Computed values

When Ti2TaCo9 in P4/mmm is calculated with PW91, the electronic density of states near the Fermi level (within about 0.4 eV) is 1.309 states/eV per atom.